Calculated properties

Q: What does r2SCAN + SOC + Boltzmann transport with a constant mean free path give for LiPtGa2 [Fm-3m] (r2SCAN structure) (remark: the same calculation in r2SCAN missed its lab check)?
A: The apparent carrier density from the size of the mean Hall coefficient at 295 K is 2.59 ×10²² cm⁻³ and the Hall mobility at 295 K per nm of mean free path is 2.04 cm²/(V s).

Task: estimate the LAK + Boltzmann transport with a constant mean free path result for Zr5CuSb3 [P6_3/mcm, #193] (r2SCAN structure) (remark: the same calculation in r2SCAN missed its lab check; so anisotropic that a polycrystal's value can lie far from the mean).
Answer: apparent carrier density from the size of the mean Hall coefficient at 295 K 1.56 ×10²² cm⁻³ and Hall mobility at 295 K per nm of mean free path 1.70 cm²/(V s)